Calculated properties

* hydrogen-terminated Si(111) surface, reaction SiCl2(g) + H* → SiHCl2* (insertion in a surface bond) at a surface Si atom, A = 1.15 nm² per surface cell: transition-state theory on HSE06-D3(BJ)//r²SCAN+rVV10 (remark: not checked against measurements) base-10 logarithm of the per-site rate (s⁻¹, per free site) of barrier crossing from the gas at 1 Torr and 400 °C 2.0, base-10 logarithm of the per-site rate (s⁻¹, per free site) of barrier crossing from the gas at 1 Torr and 600 °C 1.9, base-10 logarithm of the per-site rate (s⁻¹, per free site) of barrier crossing from the gas at 1 Torr and 800 °C 1.9, base-10 logarithm of the per-site rate (s⁻¹, per free site) of barrier crossing from the gas at 1 Torr and 1000 °C 1.9, log k (base 10, s⁻¹) referenced to the adsorbed state, T = 400 °C 8.9, log k (base 10, s⁻¹) referenced to the adsorbed state, T = 600 °C 9.6